Simulation summary

Calculations on ZrAgSe2 (P-3m1) with r²SCAN yield an E_f of -1.0 eV atom⁻¹.
Calculations on SnHgAg2Se2S2 (C2) with PBEsol yield an E_f of -0.2 eV atom⁻¹.
With AM05, we obtain for Ga2ZnRu (P4/mmm) an E_f of -0.1 eV atom⁻¹.
With r²SCAN, we obtain for KRbSe (F-43m) a mass per unit volume of 2.760 g/cm³, a mean nearest-neighbor separation of 3.413 Å, an a-axis length of 7.883 Å and an average distance from the Se site to its 8 nearest neighbors of 3.413 Å.